Computed values

## ordered W0.25Mo0.75 (#225)
r²SCAN results
resistivity temperature coefficient α at 300 K: 0.38 % per K
77 K resistivity: 0.72 μΩ-cm
lowest 8 nm nanowire resistivity among the three axes at 300 K: 16 μΩ-cm
current-weighted electron mean free path at 300 K: 13 nm
Drude scattering time τ at 300 K: 13 fs
electronic thermal conductivity κ_e at 300 K estimated using the Wiedemann-Franz law: 110 W/m-K

## Ti2AlN (R3m)
r²SCAN results
resistivity temperature coefficient α at 300 K: 0.46 % per K
77 K resistivity: 0.99 μΩ-cm
lowest 8 nm nanowire resistivity among the three axes at 300 K: 25 μΩ-cm
current-weighted electron mean free path at 300 K: 8.1 nm
Drude scattering time τ at 300 K: 18 fs
electronic thermal conductivity κ_e at 300 K estimated using the Wiedemann-Franz law: 40 W/m-K